compound & space group & system & method & remark & result \\
\hline
Ni4GeSi3 & P21 & -1.5% biaxial strain in the (001) plane & GFN1-xTB (tight binding) & doubtful: it relaxed to a cell whose proportions differ from the given one's by over 8% & strain energy 2.046 meV/atom; average in-plane stress (tensile positive) -1.394 GPa \\
EuIn$_2$Al$_2$ & Imm2 & - & GGA-PBEsol & - & maximum site-projected spin moment 6.798 μB \\